Computed values

zinc-blende SiC, Mn_Si, 3C polytype, charge -1, spin 2, about Cs symmetry, nucleus: C with 3 Si at 1.83 to 1.86 Å and 1 Mn at 2.01 Å, 2.01 Å from the atom with the most spin by PBEsol on HSE06 geometries => isotropic ¹³C hyperfine coupling a -7.65 MHz, axial ¹³C hyperfine coupling b (A∥ = a + 2b) -0.91 MHz, net spin on the atom (in its Voronoi cell) 0.016 electrons
C [Fd-3m], N on C's site next to O on C's site, charge 0, spin 1/2, about Cs symmetry, nucleus: C with 4 C at 1.49 to 1.55 Å, 1.49 Å from the atom with the most spin by PBEsol on HSE06 geometries => isotropic ¹³C hyperfine coupling a -14.0 MHz, axial ¹³C hyperfine coupling b (A∥ = a + 2b) 1.07 MHz, net spin on the atom (in its Voronoi cell) 0.001 electrons